## CoFe$_3$O$_{16}$Sb$_8$ (space group C222)
r²SCAN results
largest atomic spin magnetic moment: 3.640 μ_B

## FeNi$_6$Pt (space group Cmcm), +1.5% biaxial strain in the (010) plane, other dimensions held
rVV10 results
total magnetic moment per atom: 0.85 μB per atom